Relaxed structures from a DFT study of Mn substituting for Si at the coincidence interface of tetragonal MoSi2(110) with Ta-terminated WC-type TaN(0001)

They can include metastable forms and reference structures, such as a clean host or a free molecule. Learned potentials proposed many of the starting structures, and made any amorphous part.

A periodic cell (MnMo24N27Si47Ta36, net moment 3.8 μB), relaxed in r2SCAN with the first 30 atoms held:
135
Lattice="9.0347 0 0 4.4959 7.8367 0 -0.1181 0.2051 24.6637" pbc="T T T"
Si 6.396 1.415 0.064
Si 6.456 6.654 0.063
N 3.025 5.264 20.648
N 9.002 5.301 20.585
N 1.533 2.676 20.651
N 4.552 2.669 20.668
N 7.564 2.652 20.658
N 6.036 5.262 20.691
N 4.522 7.891 20.704
N 7.547 7.896 20.689
N 10.575 7.888 20.663
Ta 10.449 4.485 22.004
Ta 9.118 1.787 22.111
Ta 3.07 1.867 22.112
Ta 4.491 4.326 22.139
Ta 7.537 4.374 22.051
Ta 9.072 7.039 22.062
Ta 12.073 6.965 22.113
Ta 6.097 1.79 22.206
Ta 6.049 6.993 22.217
Si 8.618 5.545 24.273
Si 1.763 1.58 24.407
Si 4.114 2.877 24.397
Si 8.509 3.006 24.384
Si 4.082 5.661 24.409
Si 10.723 6.897 24.375
Mo 4.014 0.326 24.519
Mo 8.524 0.362 24.508
Mo 10.94 4.186 24.495
Mo 6.291 4.3 24.497
Si 9.832 3.396 2.031
Si 0.771 0.784 2.076
Si 5.269 0.763 2.143
Mo 3.041 2.077 2.079
Mo 7.566 2.104 2.085
Si 5.294 3.403 2.076
Si 3.033 4.691 2.055
Si 7.553 4.7 2.067
Mo 5.272 6.005 2.098
Mo 9.811 5.995 2.051
Si 7.564 7.321 2.146
Si 12.055 7.313 2.079
Mo 8.689 0.125 4.341
Si 1.924 1.442 4.344
Si 4.147 2.727 4.346
Mo 6.423 4.042 4.337
Mo 10.938 4.043 4.333
Si 8.692 5.348 4.337
Si 10.92 6.639 4.333
Mo 4.175 0.116 4.353
Si 6.446 1.44 4.362
Si 8.681 2.733 4.359
Si 4.165 5.351 4.369
Si 6.397 6.644 4.366
Si 0.783 0.767 6.614
Si 5.286 0.767 6.63
Mo 3.041 2.074 6.607
Mo 7.558 2.075 6.599
Si 5.301 3.385 6.601
Si 9.83 3.382 6.621
Si 3.016 4.671 6.62
Si 7.533 4.678 6.603
Mo 5.288 5.993 6.612
Mo 9.802 5.995 6.588
Si 7.547 7.312 6.638
Si 12.078 7.312 6.604
Si 8.7 5.357 8.821
Si 10.908 6.621 8.818
Mo 4.183 0.125 8.857
Mo 8.701 0.119 8.857
Si 6.426 1.41 8.889
Si 4.164 2.73 8.908
Si 8.682 2.709 8.891
Mo 6.419 4.006 8.853
Mo 10.931 4.032 8.861
Si 4.166 5.335 8.88
Si 1.927 1.414 8.96
Si 6.425 6.651 8.956
Si 7.55 4.79 10.877
Si 12.015 7.276 10.885
Mo 7.552 2.017 11.125
Mo 3.041 2.231 11.128
Mo 5.25 5.931 11.126
Mo 9.834 5.931 11.105
Si 5.4 3.359 11.214
Si 9.732 3.384 11.218
Si 2.998 4.762 11.217
Si 0.824 0.657 11.26
Si 5.219 0.653 11.271
Mn 7.531 7.348 11.378
Ta 7.531 4.466 13.388
Ta 12.075 7.086 13.419
Ta 6.021 1.849 13.517
Ta 9.072 1.862 13.518
Ta 4.447 4.406 13.485
Ta 10.63 4.403 13.509
Ta 3.052 1.685 13.622
Ta 5.985 7.054 13.579
Ta 9.104 7.056 13.576
N 7.552 2.674 14.928
N 6.027 5.293 14.932
N 9.059 5.297 14.937
N 1.533 2.678 14.979
N 4.537 2.683 14.985
N 3.035 5.293 14.954
N 4.515 7.924 14.975
N 7.535 7.856 15.04
N 10.564 7.927 14.972
Ta 7.546 4.418 16.34
Ta 3.037 1.796 16.411
Ta 6.05 1.811 16.384
Ta 9.058 1.811 16.381
Ta 4.538 4.417 16.372
Ta 10.557 4.417 16.364
Ta 6.03 7.022 16.407
Ta 9.049 7.024 16.395
Ta 12.06 7.037 16.364
N 1.527 2.671 17.815
N 4.549 2.672 17.829
N 7.549 2.673 17.807
N 3.031 5.291 17.8
N 6.038 5.284 17.813
N 9.043 5.28 17.791
N 4.524 7.894 17.823
N 7.53 7.892 17.838
N 10.56 7.902 17.816
Ta 9.065 1.796 19.247
Ta 7.539 4.412 19.216
Ta 10.552 4.414 19.213
Ta 9.041 7.028 19.233
Ta 12.061 7.019 19.245
Ta 3.037 1.797 19.261
Ta 6.057 1.796 19.263
Ta 4.536 4.411 19.252
Ta 6.033 7.022 19.279

A periodic cell (MnMo24N27Si47Ta36, net moment 3.9 μB), relaxed in r2SCAN with the first 30 atoms held:
135
Lattice="9.0347 0 0 4.4959 7.8367 0 -0.1181 0.2051 24.6637" pbc="T T T"
Si 6.396 1.415 0.064
Si 6.456 6.654 0.063
N 3.025 5.264 20.648
N 9.002 5.301 20.585
N 1.533 2.676 20.651
N 4.552 2.669 20.668
N 7.564 2.652 20.658
N 6.036 5.262 20.691
N 4.522 7.891 20.704
N 7.547 7.896 20.689
N 10.575 7.888 20.663
Ta 10.449 4.485 22.004
Ta 9.118 1.787 22.111
Ta 3.07 1.867 22.112
Ta 4.491 4.326 22.139
Ta 7.537 4.374 22.051
Ta 9.072 7.039 22.062
Ta 12.073 6.965 22.113
Ta 6.097 1.79 22.206
Ta 6.049 6.993 22.217
Si 8.618 5.545 24.273
Si 1.763 1.58 24.407
Si 4.114 2.877 24.397
Si 8.509 3.006 24.384
Si 4.082 5.661 24.409
Si 10.723 6.897 24.375
Mo 4.014 0.326 24.519
Mo 8.524 0.362 24.508
Mo 10.94 4.186 24.495
Mo 6.291 4.3 24.497
Si 9.825 3.402 2.031
Si 0.765 0.789 2.076
Si 5.263 0.77 2.142
Mo 3.034 2.082 2.079
Mo 7.56 2.11 2.085
Si 5.288 3.408 2.075
Si 3.026 4.697 2.055
Si 7.546 4.705 2.068
Mo 5.266 6.011 2.097
Mo 9.805 6 2.052
Si 7.557 7.328 2.145
Si 12.048 7.319 2.079
Mo 8.675 0.136 4.339
Si 1.911 1.453 4.344
Si 4.136 2.739 4.344
Mo 6.41 4.052 4.337
Mo 10.926 4.054 4.333
Si 8.681 5.359 4.337
Si 10.908 6.651 4.334
Mo 4.164 0.129 4.353
Si 6.433 1.45 4.362
Si 8.668 2.743 4.362
Si 4.151 5.361 4.364
Si 6.384 6.655 4.365
Si 0.763 0.783 6.607
Si 5.271 0.784 6.638
Mo 3.022 2.091 6.606
Mo 7.54 2.087 6.608
Si 5.28 3.399 6.606
Si 9.814 3.402 6.619
Si 3.003 4.692 6.621
Si 7.514 4.693 6.601
Mo 5.268 6.011 6.603
Mo 9.785 6.013 6.588
Si 7.532 7.328 6.628
Si 12.058 7.325 6.608
Mo 4.135 0.131 8.848
Mo 6.39 4.044 8.845
Si 8.674 5.365 8.817
Si 10.868 6.652 8.834
Mo 8.694 0.123 8.866
Si 6.394 1.431 8.938
Si 1.898 1.452 8.922
Si 4.145 2.736 8.933
Si 8.661 2.733 8.878
Mo 10.909 4.064 8.852
Si 4.146 5.351 8.893
Si 6.401 6.665 8.897
Si 7.535 4.739 10.882
Si 11.944 7.344 10.887
Mo 7.578 2.082 11.117
Mo 2.938 2.255 11.121
Mo 9.749 5.927 11.121
Mo 5.308 5.966 11.131
Si 0.779 0.697 11.214
Si 5.375 3.318 11.23
Si 9.72 3.417 11.21
Si 2.989 4.812 11.225
Mn 5.257 0.736 11.319
Si 7.583 7.427 11.368
Ta 7.558 4.436 13.406
Ta 12.062 7.084 13.41
Ta 9.13 1.843 13.502
Ta 4.462 4.423 13.486
Ta 10.656 4.396 13.509
Ta 3.095 1.661 13.607
Ta 6.064 1.849 13.55
Ta 6.014 7.044 13.563
Ta 9.061 6.999 13.585
N 7.579 2.674 14.931
N 6.037 5.289 14.933
N 9.074 5.275 14.947
N 1.555 2.667 14.981
N 4.55 2.674 14.98
N 3.046 5.288 14.955
N 7.547 7.842 15.042
N 4.528 7.913 14.963
N 10.567 7.907 14.974
Ta 7.557 4.409 16.346
Ta 3.048 1.79 16.408
Ta 6.059 1.802 16.389
Ta 9.073 1.802 16.378
Ta 4.547 4.411 16.372
Ta 10.57 4.407 16.365
Ta 6.039 7.014 16.404
Ta 9.06 7.015 16.399
Ta 12.066 7.031 16.36
N 1.535 2.664 17.813
N 4.554 2.667 17.829
N 7.558 2.667 17.808
N 3.039 5.286 17.801
N 6.044 5.279 17.814
N 9.051 5.274 17.794
N 4.531 7.889 17.82
N 7.536 7.888 17.836
N 10.567 7.896 17.818
Ta 9.069 1.793 19.246
Ta 7.543 4.409 19.218
Ta 10.556 4.41 19.214
Ta 9.044 7.025 19.234
Ta 12.065 7.016 19.244
Ta 3.041 1.794 19.261
Ta 6.061 1.793 19.264
Ta 4.539 4.409 19.252
Ta 6.036 7.02 19.278

A periodic cell (MnMo24N27Si47Ta36, net moment 4.1 μB), relaxed in r2SCAN with the first 30 atoms held:
135
Lattice="9.0347 0 0 4.4959 7.8367 0 -0.1181 0.2051 24.6637" pbc="T T T"
Si 6.396 1.415 0.064
Si 6.456 6.654 0.063
N 3.025 5.264 20.648
N 9.002 5.301 20.585
N 1.533 2.676 20.651
N 4.552 2.669 20.668
N 7.564 2.652 20.658
N 6.036 5.262 20.691
N 4.522 7.891 20.704
N 7.547 7.896 20.689
N 10.575 7.888 20.663
Ta 10.449 4.485 22.004
Ta 9.118 1.787 22.111
Ta 3.07 1.867 22.112
Ta 4.491 4.326 22.139
Ta 7.537 4.374 22.051
Ta 9.072 7.039 22.062
Ta 12.073 6.965 22.113
Ta 6.097 1.79 22.206
Ta 6.049 6.993 22.217
Si 8.618 5.545 24.273
Si 1.763 1.58 24.407
Si 4.114 2.877 24.397
Si 8.509 3.006 24.384
Si 4.082 5.661 24.409
Si 10.723 6.897 24.375
Mo 4.014 0.326 24.519
Mo 8.524 0.362 24.508
Mo 10.94 4.186 24.495
Mo 6.291 4.3 24.497
Si 9.834 3.4 2.03
Si 0.773 0.788 2.074
Si 5.27 0.768 2.142
Mo 3.043 2.081 2.078
Mo 7.567 2.108 2.083
Si 5.296 3.408 2.075
Si 3.034 4.695 2.053
Si 7.554 4.705 2.065
Mo 5.273 6.01 2.097
Mo 9.813 5.999 2.051
Si 7.565 7.326 2.144
Si 12.056 7.317 2.077
Mo 8.691 0.134 4.336
Si 1.926 1.451 4.34
Si 4.149 2.736 4.343
Mo 6.425 4.05 4.332
Mo 10.941 4.051 4.333
Si 8.694 5.356 4.335
Si 10.922 6.647 4.329
Mo 4.177 0.125 4.354
Si 6.449 1.448 4.361
Si 8.684 2.741 4.356
Si 4.167 5.359 4.365
Si 6.399 6.653 4.364
Si 0.789 0.782 6.603
Si 5.287 0.776 6.63
Mo 3.046 2.085 6.609
Mo 7.56 2.088 6.598
Si 5.304 3.397 6.594
Si 9.832 3.396 6.624
Si 3.02 4.687 6.62
Si 7.536 4.689 6.598
Mo 5.294 6.003 6.603
Mo 9.802 6.009 6.585
Si 7.552 7.324 6.637
Si 12.078 7.319 6.597
Mo 8.691 0.116 8.803
Mo 6.424 4.036 8.839
Si 8.704 5.365 8.81
Si 10.914 6.64 8.823
Mo 4.18 0.127 8.896
Si 6.432 1.43 8.877
Si 4.17 2.742 8.896
Si 8.694 2.712 8.902
Mo 10.936 4.059 8.865
Si 4.175 5.342 8.883
Si 6.408 6.678 8.927
Si 1.922 1.451 8.972
Si 7.585 4.717 10.88
Si 12.102 7.318 10.883
Mo 7.533 2.057 11.123
Mo 3.117 2.249 11.118
Mo 5.333 5.919 11.148
Mo 9.787 5.969 11.109
Si 5.312 0.675 11.225
Si 9.767 3.333 11.235
Si 5.406 3.382 11.207
Si 3.006 4.799 11.224
Mn 0.81 0.709 11.279
Si 7.539 7.379 11.358
Ta 7.525 4.435 13.404
Ta 12.095 7.087 13.412
Ta 5.981 1.828 13.506
Ta 9.047 1.855 13.549
Ta 4.44 4.406 13.485
Ta 10.631 4.412 13.515
Ta 3.015 1.671 13.616
Ta 6.022 7.016 13.59
Ta 9.075 7.044 13.56
N 7.535 2.673 14.931
N 6.022 5.277 14.945
N 9.058 5.29 14.938
N 1.531 2.673 14.98
N 4.522 2.672 14.983
N 3.037 5.287 14.956
N 7.533 7.848 15.044
N 4.516 7.908 14.978
N 10.557 7.919 14.963
Ta 7.541 4.41 16.347
Ta 3.031 1.791 16.411
Ta 6.042 1.804 16.382
Ta 9.056 1.804 16.387
Ta 4.532 4.408 16.374
Ta 10.554 4.413 16.365
Ta 6.027 7.015 16.412
Ta 9.046 7.016 16.392
Ta 12.057 7.031 16.362
N 1.525 2.667 17.816
N 4.545 2.667 17.828
N 7.545 2.667 17.809
N 3.028 5.287 17.801
N 6.034 5.279 17.816
N 9.041 5.276 17.792
N 4.521 7.889 17.825
N 7.529 7.888 17.838
N 10.556 7.898 17.814
Ta 9.063 1.794 19.249
Ta 7.537 4.409 19.218
Ta 10.55 4.412 19.214
Ta 9.04 7.026 19.232
Ta 12.06 7.017 19.244
Ta 3.036 1.794 19.262
Ta 6.055 1.793 19.262
Ta 4.534 4.409 19.253
Ta 6.031 7.019 19.281

A periodic cell (MnMo24N27Si47Ta36, net moment 4.1 μB), relaxed in r2SCAN with the first 30 atoms held:
135
Lattice="9.0347 0 0 4.4959 7.8367 0 -0.1181 0.2051 24.6637" pbc="T T T"
Si 6.396 1.415 0.064
Si 6.456 6.654 0.063
N 3.025 5.264 20.648
N 9.002 5.301 20.585
N 1.533 2.676 20.651
N 4.552 2.669 20.668
N 7.564 2.652 20.658
N 6.036 5.262 20.691
N 4.522 7.891 20.704
N 7.547 7.896 20.689
N 10.575 7.888 20.663
Ta 10.449 4.485 22.004
Ta 9.118 1.787 22.111
Ta 3.07 1.867 22.112
Ta 4.491 4.326 22.139
Ta 7.537 4.374 22.051
Ta 9.072 7.039 22.062
Ta 12.073 6.965 22.113
Ta 6.097 1.79 22.206
Ta 6.049 6.993 22.217
Si 8.618 5.545 24.273
Si 1.763 1.58 24.407
Si 4.114 2.877 24.397
Si 8.509 3.006 24.384
Si 4.082 5.661 24.409
Si 10.723 6.897 24.375
Mo 4.014 0.326 24.519
Mo 8.524 0.362 24.508
Mo 10.94 4.186 24.495
Mo 6.291 4.3 24.497
Si 9.85 3.377 2.031
Si 5.288 0.744 2.143
Si 0.789 0.766 2.075
Mo 3.06 2.059 2.078
Mo 7.583 2.086 2.084
Si 5.312 3.385 2.076
Si 3.051 4.672 2.052
Si 7.571 4.683 2.064
Mo 5.291 5.987 2.099
Mo 9.829 5.978 2.05
Si 7.583 7.302 2.144
Si 12.073 7.296 2.078
Mo 8.723 0.091 4.34
Si 1.958 1.407 4.343
Si 4.181 2.692 4.343
Mo 6.458 4.005 4.335
Mo 10.972 4.008 4.331
Si 8.728 5.311 4.334
Si 10.955 6.603 4.331
Mo 4.211 0.08 4.353
Si 6.482 1.405 4.364
Si 8.716 2.697 4.356
Si 4.198 5.314 4.363
Si 6.432 6.608 4.363
Si 0.834 0.717 6.611
Si 5.335 0.713 6.626
Mo 3.092 2.022 6.603
Mo 7.611 2.023 6.609
Si 5.351 3.333 6.595
Si 9.88 3.328 6.624
Si 3.069 4.621 6.619
Si 7.585 4.626 6.598
Mo 5.339 5.942 6.599
Mo 9.854 5.942 6.586
Si 7.6 7.262 6.63
Si 12.132 7.258 6.604
Mo 6.472 3.963 8.842
Mo 11.021 3.964 8.847
Si 8.774 5.272 8.816
Si 10.969 6.556 8.814
Si 6.503 1.345 8.88
Si 8.757 2.648 8.936
Si 4.241 2.656 8.897
Si 4.227 5.263 8.882
Si 6.476 6.574 8.892
Mo 8.733 7.872 8.877
Mo 13.273 7.872 8.859
Si 1.984 1.371 8.968
Si 7.712 4.541 10.871
Si 12.109 7.162 10.882
Mo 7.595 1.918 11.123
Mo 3.273 1.997 11.116
Mo 5.359 5.881 11.129
Mo 9.852 5.929 11.099
Si 5.419 0.579 11.199
Si 5.478 3.322 11.223
Si 3.006 4.62 11.238
Si 7.607 7.167 11.244
Si 0.851 0.681 11.287
Mn 9.903 3.21 11.313
Ta 7.515 4.444 13.389
Ta 12.073 7.096 13.419
Ta 5.935 1.828 13.493
Ta 4.453 4.421 13.496
Ta 6.002 7.054 13.549
Ta 9.018 7.135 13.517
Ta 2.913 1.834 13.639
Ta 8.997 1.83 13.573
Ta 10.589 4.473 13.554
N 7.506 2.7 14.93
N 5.993 5.323 14.933
N 9.034 5.328 14.928
N 1.464 2.725 15.021
N 4.498 2.705 14.982
N 3.015 5.316 14.969
N 4.495 7.922 14.983
N 7.503 7.907 15.01
N 10.52 7.948 14.953
Ta 7.519 4.441 16.338
Ta 3.004 1.823 16.416
Ta 6.021 1.83 16.376
Ta 9.028 1.829 16.398
Ta 4.514 4.438 16.378
Ta 10.53 4.446 16.383
Ta 6.009 7.044 16.4
Ta 9.021 7.048 16.376
Ta 12.036 7.054 16.364
N 1.507 2.685 17.826
N 4.53 2.685 17.828
N 7.527 2.687 17.808
N 3.015 5.307 17.807
N 6.021 5.301 17.813
N 9.022 5.301 17.791
N 4.507 7.905 17.825
N 7.514 7.907 17.831
N 10.539 7.915 17.808
Ta 7.529 4.421 19.216
Ta 10.541 4.423 19.219
Ta 9.031 7.036 19.228
Ta 12.052 7.027 19.245
Ta 3.028 1.804 19.263
Ta 6.047 1.803 19.261
Ta 9.055 1.803 19.251
Ta 4.527 4.419 19.254
Ta 6.024 7.029 19.277

A periodic cell (MnMo24N27Si47Ta36, net moment 4.3 μB), relaxed in r2SCAN with the first 30 atoms held:
135
Lattice="9.0347 0 0 4.4959 7.8367 0 -0.1181 0.2051 24.6637" pbc="T T T"
Si 6.396 1.415 0.064
Si 6.456 6.654 0.063
N 3.025 5.264 20.648
N 9.002 5.301 20.585
N 1.533 2.676 20.651
N 4.552 2.669 20.668
N 7.564 2.652 20.658
N 6.036 5.262 20.691
N 4.522 7.891 20.704
N 7.547 7.896 20.689
N 10.575 7.888 20.663
Ta 10.449 4.485 22.004
Ta 9.118 1.787 22.111
Ta 3.07 1.867 22.112
Ta 4.491 4.326 22.139
Ta 7.537 4.374 22.051
Ta 9.072 7.039 22.062
Ta 12.073 6.965 22.113
Ta 6.097 1.79 22.206
Ta 6.049 6.993 22.217
Si 8.618 5.545 24.273
Si 1.763 1.58 24.407
Si 4.114 2.877 24.397
Si 8.509 3.006 24.384
Si 4.082 5.661 24.409
Si 10.723 6.897 24.375
Mo 4.014 0.326 24.519
Mo 8.524 0.362 24.508
Mo 10.94 4.186 24.495
Mo 6.291 4.3 24.497
Si 9.82 3.394 2.028
Mo 9.798 5.993 2.05
Si 0.759 0.782 2.074
Si 5.256 0.761 2.14
Mo 3.027 2.074 2.078
Mo 7.553 2.102 2.085
Si 5.281 3.401 2.071
Si 3.019 4.689 2.054
Si 7.54 4.697 2.065
Mo 5.26 6.004 2.095
Si 7.551 7.32 2.144
Si 12.042 7.311 2.074
Mo 8.663 0.121 4.335
Si 1.899 1.438 4.34
Si 4.122 2.724 4.339
Mo 6.397 4.037 4.332
Mo 10.914 4.039 4.333
Si 8.668 5.344 4.33
Si 10.895 6.636 4.329
Mo 4.151 0.114 4.353
Si 6.42 1.436 4.358
Si 8.655 2.728 4.358
Si 4.139 5.346 4.359
Si 6.371 6.639 4.363
Si 0.742 0.759 6.598
Si 5.251 0.762 6.637
Mo 3.005 2.064 6.609
Mo 7.522 2.063 6.6
Si 5.258 3.375 6.593
Si 9.793 3.381 6.615
Si 2.983 4.669 6.621
Si 7.501 4.672 6.592
Mo 5.25 5.991 6.6
Mo 9.766 5.996 6.583
Si 7.517 7.307 6.626
Si 12.04 7.303 6.594
Mo 8.655 0.098 8.849
Mo 6.389 4.021 8.791
Si 8.649 5.336 8.815
Si 10.857 6.615 8.811
Mo 4.125 0.102 8.905
Si 1.864 1.42 8.898
Si 6.374 1.426 8.914
Si 4.11 2.729 8.945
Si 8.639 2.701 8.88
Mo 10.877 4.037 8.856
Si 4.13 5.309 8.897
Si 6.369 6.636 8.885
Si 7.466 4.642 10.874
Si 11.977 7.239 10.886
Mo 7.547 1.972 11.141
Mo 2.868 2.126 11.092
Mo 9.738 5.942 11.108
Mo 5.268 5.962 11.131
Si 0.735 0.664 11.196
Mn 5.304 3.296 11.245
Si 9.685 3.392 11.218
Si 3.011 4.698 11.231
Si 5.225 0.711 11.294
Si 7.54 7.269 11.291
Ta 7.564 4.438 13.396
Ta 12.089 7.08 13.422
Ta 9.149 1.844 13.5
Ta 4.485 4.443 13.533
Ta 10.642 4.413 13.521
Ta 6.046 7.083 13.54
Ta 3.143 1.738 13.618
Ta 6.088 1.822 13.562
Ta 9.09 7.033 13.563
N 7.589 2.681 14.93
N 6.049 5.31 14.93
N 9.09 5.301 14.947
N 1.571 2.683 14.975
N 4.583 2.701 15.009
N 3.053 5.301 14.969
N 4.552 7.925 14.961
N 7.564 7.871 15.027
N 10.587 7.914 14.978
Ta 7.568 4.423 16.343
Ta 3.063 1.805 16.41
Ta 6.073 1.813 16.397
Ta 9.085 1.814 16.376
Ta 4.56 4.426 16.387
Ta 10.579 4.422 16.37
Ta 6.054 7.03 16.398
Ta 9.069 7.027 16.394
Ta 12.08 7.04 16.367
N 1.543 2.673 17.814
N 4.563 2.675 17.836
N 7.567 2.676 17.808
N 3.046 5.295 17.807
N 6.054 5.292 17.815
N 9.058 5.285 17.793
N 4.54 7.898 17.819
N 7.545 7.897 17.834
N 10.574 7.904 17.819
Ta 9.073 1.798 19.246
Ta 7.547 4.414 19.218
Ta 10.559 4.415 19.216
Ta 9.049 7.03 19.233
Ta 12.069 7.021 19.246
Ta 3.045 1.798 19.262
Ta 6.065 1.797 19.266
Ta 4.544 4.414 19.257
Ta 6.041 7.025 19.277

A periodic cell (MnMo24N27Si47Ta36, net moment 4.1 μB), relaxed in r2SCAN with the first 30 atoms held:
135
Lattice="9.0347 0 0 4.4959 7.8367 0 -0.1181 0.2051 24.6637" pbc="T T T"
Si 6.396 1.415 0.064
Si 6.456 6.654 0.063
N 3.025 5.264 20.648
N 9.002 5.301 20.585
N 1.533 2.676 20.651
N 4.552 2.669 20.668
N 7.564 2.652 20.658
N 6.036 5.262 20.691
N 4.522 7.891 20.704
N 7.547 7.896 20.689
N 10.575 7.888 20.663
Ta 10.449 4.485 22.004
Ta 9.118 1.787 22.111
Ta 3.07 1.867 22.112
Ta 4.491 4.326 22.139
Ta 7.537 4.374 22.051
Ta 9.072 7.039 22.062
Ta 12.073 6.965 22.113
Ta 6.097 1.79 22.206
Ta 6.049 6.993 22.217
Si 8.618 5.545 24.273
Si 1.763 1.58 24.407
Si 4.114 2.877 24.397
Si 8.509 3.006 24.384
Si 4.082 5.661 24.409
Si 10.723 6.897 24.375
Mo 4.014 0.326 24.519
Mo 8.524 0.362 24.508
Mo 10.94 4.186 24.495
Mo 6.291 4.3 24.497
Si 9.838 3.361 2.027
Mo 9.815 5.961 2.05
Si 0.775 0.75 2.075
Si 5.274 0.727 2.139
Mo 3.045 2.041 2.079
Mo 7.571 2.07 2.087
Si 5.298 3.369 2.072
Si 3.038 4.655 2.054
Si 7.557 4.666 2.065
Mo 5.278 5.97 2.097
Si 7.569 7.285 2.145
Si 12.059 7.279 2.072
Mo 8.698 0.057 4.338
Si 1.934 1.375 4.34
Si 4.156 2.661 4.342
Mo 6.431 3.975 4.337
Mo 10.948 3.976 4.33
Si 8.703 5.28 4.331
Si 10.929 6.571 4.328
Mo 4.186 0.048 4.353
Si 6.455 1.372 4.357
Si 8.69 2.665 4.356
Si 4.172 5.282 4.359
Si 6.404 6.575 4.364
Si 0.793 0.668 6.599
Si 5.3 0.669 6.627
Mo 3.054 1.976 6.605
Mo 7.572 1.974 6.598
Si 5.309 3.284 6.601
Si 9.845 3.285 6.614
Si 3.035 4.574 6.623
Si 7.544 4.576 6.596
Mo 5.297 5.896 6.61
Mo 9.819 5.894 6.586
Si 7.567 7.215 6.621
Si 12.088 7.21 6.597
Mo 6.433 3.883 8.841
Si 8.715 5.22 8.803
Si 10.926 6.482 8.821
Si 1.939 1.285 8.91
Si 6.451 1.291 8.884
Si 8.705 2.589 8.882
Mo 10.943 3.884 8.854
Si 4.175 5.196 8.928
Si 6.428 6.51 8.878
Mo 8.696 7.813 8.869
Mo 13.215 7.837 8.857
Si 4.174 2.601 8.953
Si 7.607 4.524 10.864
Si 12.07 7.054 10.879
Mo 3.086 1.805 11.128
Mo 7.581 1.932 11.126
Mo 5.376 5.826 11.118
Mo 9.761 5.838 11.097
Si 5.382 0.534 11.209
Si 0.756 0.569 11.204
Si 5.346 3.274 11.246
Si 7.588 7.071 11.208
Si 9.864 3.272 11.253
Mn 3.05 4.541 11.29
Ta 7.542 4.499 13.391
Ta 12.085 7.074 13.409
Ta 6.004 1.849 13.502
Ta 9.093 1.863 13.513
Ta 6.048 7.177 13.509
Ta 9.045 7.187 13.515
Ta 4.531 4.491 13.554
Ta 10.554 4.507 13.566
Ta 3.026 1.938 13.677
N 7.551 2.719 14.916
N 6.038 5.368 14.928
N 9.055 5.371 14.933
N 0.037 0.125 14.959
N 6.058 0.136 14.959
N 1.5 2.76 15.015
N 4.565 2.755 15.014
N 3.033 5.349 14.979
N 7.538 7.957 15.007
Ta 7.547 4.468 16.337
Ta 3.037 1.854 16.424
Ta 6.056 1.854 16.382
Ta 9.054 1.854 16.382
Ta 4.542 4.469 16.396
Ta 10.554 4.473 16.388
Ta 6.037 7.077 16.389
Ta 9.046 7.079 16.378
Ta 12.061 7.079 16.36
N 1.523 2.703 17.824
N 4.553 2.704 17.837
N 7.55 2.705 17.805
N 3.032 5.327 17.812
N 6.042 5.324 17.813
N 9.04 5.321 17.792
N 4.526 7.925 17.817
N 7.532 7.925 17.83
N 10.559 7.934 17.81
Ta 9.065 1.813 19.247
Ta 7.539 4.432 19.215
Ta 10.55 4.433 19.22
Ta 9.041 7.046 19.23
Ta 12.062 7.037 19.244
Ta 3.038 1.813 19.265
Ta 6.058 1.812 19.263
Ta 4.537 4.43 19.259
Ta 6.034 7.041 19.275
